Computed values

## non-crystalline In-Ga oxide of metal composition In:Ga = 2:1, In atom (with a share of the trapped electrons; neighbours O at 2.14, 2.19, 2.30, 2.31 and 2.33 Å; nearest metal Ga at 2.73 Å; 1.95 Å from the defect) at an O vacancy holding one H (charge -1; as H on metal; the missing O was bonded to 2 In and 1 Ga; nearest metals Ga at 1.6 Å, In at 1.9 Å, In at 2.4 Å, In at 3.1 Å and Ga at 3.1 Å)
DFT-r2SCAN results
remark: such values missed their lab check, which had only other elements; a learned potential made the glass; metals trap two of the electrons, and in HSE06 such forms are almost never as stable as charge +1
indium-115 quadrupolar coupling C_Q: 253 MHz
asymmetry parameter η of the electric field gradient tensor: 0.26